Within MACE-MPA-0 (machine-learned potential), Pb3Se4Sn (Pm-3m) is found to have a lowest optical-branch frequency at the BZ center (negative for an imaginary mode) of -67.75 1/cm.
Within PBE+D3(BJ), Mo2S7TeW2 (P3m1) is found to have a bulk modulus B of 63 GPa.
Ge5Si9 (Cm) was studied in revTPSS (remark: doubtful: it includes the strain energy of another functional's geometry), where its E_f equals 0.03 eV per atom.
CGeSi4 (P3m1) (ε_biax = -1% in the (0001) plane) was studied in PBEsol, where its ε⊥ (normal to the (0001) plane) equals 0.475 %.
Within PBEsol, Nd2NiO4 (I4/mmm) (-1% biaxial strain in the (110) plane) is found to have a unit-cell parameter a of 3.821 Å, a length of lattice vector c of 11.74 Å, a mass density of 7.965 g cm⁻³, a mean nearest-neighbour distance of 2.118 Å, a distance from nickel to the closest atom in its first coordination shell of 1.911 Å and a longest center-to-vertex distance in the Ni coordination polyhedron of 1.911 Å. In experiments on unstrained Nd2NiO4 (K2MgF4 type, I4/mmm), a = 3.81, c = 12.31 Å.
CsNiCl3 (P63/mmc) (+2.4% uniaxial strain along [0001]) was studied in r²SCAN, where its average Poisson strain equals -0.383 %.
C6Si5Sn (P3m1) (+3% [11-20] uniaxial strain) was studied in LDA, where its cell volume per atom equals 11.3 Å³/atom.
Within HSE06@PBE, InLuO8Ta2 (P2) (under biaxial strain of +3% in the (001) plane, other dimensions fixed) is found to have a theoretical minimum vertical band gap of 5.265 eV.